Computed values

AgInSe$_2$ (silver indium selenide) (P2$_1$, monoclinic) was studied in r2SCAN, where its density equals 5.592 g/cm3, its average nearest-neighbour interatomic distance equals 2.579 Å, its length of lattice vector a equals 7.390 Å, its unit cell dimension b equals 7.047 Å, its cell length c equals 8.682 Å and its β angle of the conventional unit cell equals 90.25 °. Experimentally, AgInSe2 (chalcopyrite, I-42d) has a density of 5.81 g/cm³ (X-ray).
Neutral interstitial fluorine in KCrC$_4$H$_4$O$_{10}$ (C2/m, monoclinic) (40-atom cell) was studied in r2SCAN, where its calculated gap between the highest occupied and lowest unoccupied levels equals 0.634 eV.
Within mTASK, a cadmium atom occupying a gold lattice site in LaAuS$_2$ (R-3m, rhombohedral) (1 in 7) is found to have a calculated largest gap near E$_F$ of 1.835 eV and a calculated gap between the highest occupied and lowest unoccupied levels of 1.265 eV.
Ti$_2$Bi (I4/mmm, tetragonal) was studied in r2SCAN, where its DOS within ~0.2 eV of E$_F$ equals 1.048 states/eV per atom.
Fe$_3$PdNi$_6$ (P2$_1$/m, monoclinic) was studied in HSE06, where its magnetic moment per atom equals 1.47 μB per atom.
Within MACE-MPA-0 (machine-learned potential), a neutral phosphorus monovacancy (9-fold site) in ScNi$_6$P$_4$ (P-6m2, hexagonal) (33-atom cell, from the pure elements) is found to have a formation energy of 1.79 eV.
The (001) surface of LaSn (Cmcm) (13.2 Å film) was studied in HSE06, where its DOS within ~0.2 eV of E$_F$ equals 0.484 states/eV per atom.
The (100) surface of CsCaMnCl6 (C2) (13.8 Å film) was studied in HSE06, where its calculated VBM–CBM gap equals 2.02 eV.
A nanosheet of MgSnO$_2$ (Pmm2, orthorhombic) (1 layer) was studied in SCAN+rVV10, where its ΔH$_f$ equals -1.93 eV atom⁻¹.
HfZr$_2$TaSe$_8$ (C2/m, monoclinic) was studied in PBEsol, where its DOS within ~0.4 eV of E$_F$ equals 0.323 states/eV per atom.
a (101)-oriented Ag$_4$Cu surface (P4/mmm, tetragonal) (8.4 Å film) was studied in vdW-DF3-opt1, where its DOS within ~0.2 eV of E$_F$ equals 0.328 states/eV per atom.
Within PBEsol, a (10-11)-oriented Zr$_{10}$Ga$_6$N surface (P-31m, trigonal) (8.7 Å film) is found to have a surface energy σ of 1.93 J m-2.